DFT results

Ti2TaC3 [P-3m1] / phonons alone in r2SCAN, at 300 K / electronic mean free path ℓ at T = 300 K calculated with r²SCAN: 7.6 nm
tetragonal RuSc6N4 [I4/mmm, #139] / phonons alone in r2SCAN, at 300 K / electronic mean free path ℓ at T = 300 K calculated with r²SCAN: 12.3 nm
hexagonal Os3WB8 [P63/mmc, #194] / phonons alone in r2SCAN, at 300 K / electronic mean free path ℓ at T = 300 K calculated with r²SCAN: 16.1 nm
rhombohedral Ni2La2Te [R-3m, #166] / phonons alone in r2SCAN, at 300 K / electronic mean free path ℓ at T = 300 K calculated with r²SCAN: 3.2 nm
orthorhombic Nb3Ti [Immm, #71] / phonons alone in r2SCAN, at 300 K / electronic mean free path ℓ at T = 300 K calculated with r²SCAN: 1.5 nm
tetragonal Ga4CuSc [I4/mmm, #139] / phonons alone in r2SCAN, at 300 K / electronic mean free path ℓ at T = 300 K calculated with r²SCAN: 10.4 nm
cubic MgCa3O [Pm-3m, #221] / phonons alone in r2SCAN, at 300 K / electronic mean free path ℓ at T = 300 K calculated with r²SCAN: 11.2 nm
rhombohedral Mo2TiC2 [R-3m, #166] / phonons alone in r2SCAN, at 300 K / electronic mean free path ℓ at T = 300 K calculated with r²SCAN: 3.4 nm